Simulation summary

C11b molybdenum digermanide, (001) face, film 4.1 angstroms in thickness; GGA-PBEsol; surface energy 1.69 J/m²